formula, space group, system, functional, remark, result
SiO₂ on biaxially strained Si₀.₇₅Ge₀.₂₅(001) (in-plane lattice constant of Si), -, "Si dangling bond (backed by two Si and one Ge, a model of the Pb1 centre) with added F near the interface, in the Si₀.₇₅Ge₀.₂₅, 1.0 Å away from interface 1", DFT (r2SCAN), one site in one model; shallow levels aren't counted; a lower structure may be missing, lowest-energy charge state over the entire Si₀.₇₅Ge₀.₂₅ bandgap 0.00 e
ZnInGaO₄, No. 160, "As-on-Zn substitution, ordered model, q = +1, n_def = 1×10²⁰ cm⁻³, without phonon-carrier scattering", PBEsol (partly with r2SCAN force constants) + T-matrix and Boltzmann transport, "the same calculation in r2SCAN missed its lab check on dopants that give free carriers; the defect's scattering is probably a little low; the real, disordered material conducts heat much less well; rough, as it relaxed to another structure than r2SCAN's; that move may be an artifact of one k-point", average inverse relaxation time for phonon-defect scattering at 0.5 THz (force-constant change ΔK only) 0.26 ns⁻¹; average inverse relaxation time for phonon-defect scattering at 1 THz (force-constant change ΔK only) 6.9 ns⁻¹
h-BN, P63/mmc, "Mg on B's site next to a vacancy of N, at the measured lattice, charge +1, spin 1/2, about Cs symmetry, nucleus: N with 2 B at 1.42 Å and 1 Mg at 1.98 Å, with the most spin, mean of 2 alike", hybrid DFT (HSE06), -, ¹⁴N HFC principal value Aii (lowest in magnitude) 22.5 MHz; nitrogen-14 hyperfine interaction tensor eigenvalue with the middle absolute value 24.0 MHz; A(¹⁴N) principal value (largest in magnitude) 86.9 MHz; core spin-polarisation contribution to the ¹⁴N Fermi contact term -20.8 MHz
"Ge(100)-2×1 surface saturated with H–Ge–Ge–OH dimers, all oriented the same way within a row", -, "surface O atom (bonded to Ge, and to Si of the adsorbate; 0.1 Å above the adsorbate-free surface's top heavy atom) beside the adsorbed product of the step O-H* + SiH2Cl2 → O-SiH2Cl* + HCl, 0.78 nm⁻² coverage", r2SCAN ΔSCF on r2SCAN+rVV10 geometries, "its lab check passed, but had no case like this; the product may have lower forms", "O 1s binding energy (referenced to the vacuum level of the adsorbate-free surface, calibrated to one measured line) 535.87 eV"
amorphous Ga-Zn oxide (Ga:Zn = 2:1), -, "Ga atom (bonded to 4 O; 3.49 Å from the defect) at interstitial H (charge -1; as a hydroxyl; nearest metals Ga at 2.3 Å, Zn at 2.5 Å, Ga at 2.7 Å, Zn at 2.8 Å and Ga at 2.9 Å)", HSE06 on r2SCAN geometries, such values missed their lab check; a learned potential made the glass; metals trap two of the electrons, C_Q(⁷¹Ga) -15.0 MHz
α-cristobalite SiO2(101) with 4.9 single silanols per nm², -, "band of the Si-O stretch of OH bonded to Si (mixed with the bend of OH bonded to Si; motion of the slab's own bonds; 8 modes per cell) at the reacting site before the step O-H* + HfBr4 → O-HfBr3* + HBr, 1.6 nm² cell", r2SCAN+rVV10, not checked against measurements, "integrated IR absorption intensity per cell, polarised along the surface normal 620 km/mol"
product complex of the gas-phase abstraction Mo((CH3)3CN)2Cl2 + H → Mo((CH3)3CN)2Cl + HCl, -, doublet spin state, PBE0-D3(BJ)//ωB97X-D3(BJ), not checked against measurements, ΔH_298 with respect to the isolated reactants -47.9 kJ mol⁻¹
Ga-Zn-O in the amorphous phase (Ga:Zn at. ratio 5:1), -, "Ga atom (bonded to 5 O; 3.98 Å from the defect) at interstitial H (charge +1; as a hydroxyl; nearest metals Ga at 2.4 Å, Zn at 2.5 Å, Ga at 3.0 Å, Ga at 3.1 Å and Ga at 3.2 Å)", DFT (r2SCAN), "not checked against measurements; a learned potential made the glass; without the cell's charged background, about 0.2 eV higher per unit of positive charge; with the core hole its sign may differ", initial-state Ga 1s binding energy relative to the average for gallium in the defect-free film 0.05 eV; change in the atom's initial-state Ga 1s binding energy on introducing the defect 0.05 eV
"detachment of the CH₂CH₂CHCHCH₂CHCHCH ring from Pt(cyclo[CH₂CH₂CHCHCH₂CHCHCH])* on Pt(111), with both the ring and Pt remaining adsorbed", -, -, optB88-vdW//rev-vdW-DF2, this method puts whole depositions too far uphill, "reaction energy relative to isolated adsorbed species, without coadsorbate interactions 0.56 eV"
OH-terminated α-Al₂O₃(0001) with 15.3 bridging OH nm⁻², -, "band of the Al-O stretch of OH bonded to two Al (2 modes per cell) at the reacting site after the step O-H* + Si(nPr)Cl3 → O-Si(nPr)Cl2* + HCl, computational cell 1.4 nm² in area", rev-vdW-DF2, "such values missed their lab check in r2SCAN+rVV10; the product may have lower forms; less sure, as it couples to atoms that were held", harmonic freq. (intensity-weighted avg.) 673 1/cm
wurtzite AlN, P63mc, "Ca on Al's site, charge 0, spin 1/2, about Cs symmetry, nucleus: N with 3 Al at 1.90 to 1.94 Å and 1 Ca at 2.22 Å, with the most spin", DD-PBE0 on HSE06 geometries, -, a_iso(¹⁴N) 22.8 MHz; dipolar hyperfine coupling T of ¹⁴N (A∥ = A_iso + 2T) 35.5 MHz; ¹⁴N nuclear quadrupole coupling constant 5.06 MHz; spin-up minus spin-down electron count in the atom's Voronoi cell 0.747 electrons
In-Zn-O in the amorphous phase (In:Zn at. ratio 5:1), -, "Zn atom (bonded to 4 O at 1.87 to 2.20 Å), quenched, defect-free, sample ID 6", LAK on r2SCAN geometries, such values missed their lab check; a learned potential made the glass, ⁶⁷Zn C_Q 39.8 MHz
In-Ga-O in the amorphous phase (In:Ga at. ratio 2:1), -, "O atom (bonded to 3 In and 1 Ga; 3.88 Å from the defect) at interstitial H (charge -1; as a hydroxyl; nearest metals Ga at 2.3 Å, In at 2.4 Å, In at 2.5 Å, In at 2.7 Å and In at 2.8 Å)", HSE06 on r2SCAN geometries, "such values missed their lab check; a learned potential made the glass; it may ionize in a larger cell; metals trap two of the electrons, and in HSE06 such forms are almost never as stable as charge +1", oxygen-17 quadrupolar coupling C_Q 2.01 MHz
polar orthorhombic (Pca21) HfO2 with La on 6.25% of the cation sites and compensating vacancies on 1.56% of the O sites, -, "(001) film at 0% biaxial strain, one quasi-random Hf30La2O63 cell, single domain, axis 1 the long one and 3 along the polarization as counted from fluorite", DFT (PBEsol), not checked against measurements, stiffness matrix element C11 352 GPa; stiffness matrix element C22 362 GPa; stiffness matrix element C33 363 GPa; stiffness matrix element C23 125 GPa; stiffness matrix element C13 112 GPa; stiffness matrix element C12 139 GPa
HfF4(-111), -, "ligand transfer F* + Hhfac → hfac* + HF, which hands hfac to a top Hf atom (originally bonded to 6 F), 1.78 nm² cell", RPBE//r2SCAN+rVV10, not checked against measurements, "relative energy of the most stable bound configuration found, referenced to the separated reactants 0.38 eV; ΔE_rxn from the most strongly bound state found to the separated products 0.17 eV"
cyclo[CH₂CH₂CHCHCH₂CHCHCH]* + O* → cyclo[CH₂CHCHCH₂CHCHCHCH]* + OH* on Rh(100), -, -, optB88-vdW//rev-vdW-DF2, the same calculation in rev-vdW-DF2 missed its lab check, Ea relative to separately adsorbed reactants 0.84 eV
ordered Mg₀.₅Zn₀.₅Se, No. 115, "Rh-on-Zn substitution, alloy with ordered site occupancies", DD-RSH-CAM, less sure for a partly filled d or f shell; a charge may not be stable, trap level Et − Ev (+1/+2) 0.07 eV; trap depth Ec − Et (+1/+2) 3.68 eV
interstitial H in amorphous In-Hf-Zn oxide (In:Hf:Zn = 3:1:2), -, "145-atom sample no. 2, Fermi level at the conduction band minimum, against ½H2", hybrid DFT (HSE06), "a learned potential made the glass; the activation energy is too high, to judge by measurements on In-Ga-Zn oxides", "sum of the lowest formation energy and the long-range migration barrier, charge +1 0.40 eV"
"In-Ga-Zn oxide (amorphous, 1:4:1 metal atomic ratio)", -, "O atom (neighbours Ga at 1.85 Å (which has 4 O), Ga at 1.98 Å (5 O), In at 2.20 Å (6 O), Zn at 2.24 Å (5 O)), quenched, defect-free, sample ID 3", DFT (r2SCAN), not checked against measurements; a learned potential made the glass, initial-state O 1s binding energy relative to the average for oxygen in the defect-free film 0.56 eV
gas-phase dissociation CrCp(CO)(NO)⁺ → CrCp(NO)⁺ + CO, -, -, ωB97M-V//ωB97X-D3(BJ), not checked against measurements; a ground state's spin is unsure; spin-contaminated, dissociation energy at 0 K 1.10 eV
"a 6-atom Ni cluster on hydroxylated monoclinic HfO2(-111), with 2.3 terminal OH and 2.3 bridging OH per nm²", -, "lowest form found, unreacted with the surface", r2SCAN+rVV10, this method missed its lab check; rests on an intact structure that is metastable against reacting with the surface, fragmentation energy into adsorbed clusters of 3 and 3 atoms 1.68 eV
Co diffusion in the Cu bulk, -, -, RPBE, the same calculation in r2SCAN missed its lab check, Co_Cu–V_Cu pair migration barrier 0.85 eV
Si-I, -, "complex of a substitutional Te impurity and a substitutional Te impurity, lowest-energy structure taken separately for each charge", DFT (r2SCAN), -, "charge-state +1 relaxation volume, Fermi level pinned to the valence band edge 25.2 Å^3; relaxation volume in charge state +1 with the Fermi level at the conduction band minimum 22.4 Å^3; biaxial strain coefficient of the formation energy ((001) plane, tensile strain positive) in charge state +1, Fermi energy at the valence-band maximum -193 meV/%; strain derivative of the defect formation energy for uniaxial stress along [110] (tensile strain positive), charge state +1, EF at the VBM, minimum over defect orientations -106 meV/%; formation energy change per unit tensile strain under [110] uniaxial stress, highest value over orientations, q = +1, EF at the valence band maximum -75 meV/%"
a bilayer of GaSe-type GaInS2 (S-In-Ga-S from the bottom) on GaSe in AbbA BccB stacking, -, "sites lettered from the bottom, anions in capitals, strained to a common lattice", HSE06 on r2SCAN+rVV10 geometries, not checked against measurements, calculated VBM–CBM gap 2.0 eV